r2SCAN-D4//ωB97X-D3(BJ) predicts that SbCl2Br → SbClBr + Cl (gas phase) (remark: not checked against measurements) has a bond dissociation energy at 0 K of 3.34 eV.